Simulation summary

When FeCu2Zn (space group #99) is calculated with r2SCAN, the resistivity–mean free path product along the worst axis is 10.6 ×10⁻¹⁶ Ω m² and the transport spin polarization is 51 %.